DFT results

DFT (r2SCAN) run on Pt3AgCu4 [P2/m, #10] (remark: doubtful: it includes the strain energy of another functional's geometry) finished: ΔEf = -0.10 eV atom⁻¹
hybrid DFT (HSE06) run on Ca3N2 [P-3m1, #164] finished: ΔEf = -0.65 eV atom⁻¹; vs measured: Ca3N2 (pseudo-hexagonal): formation enthalpy = -105 kcal/mol, or -0.9106 eV/atom (298 K)
DFT-PBEsol run on Ga8As3Sb5 [R3m] finished: ΔEf = -0.16 eV atom⁻¹
DFT-PBEsol run on PbZnSSe [P6_3mc, #186] finished: ΔEf = -0.46 eV atom⁻¹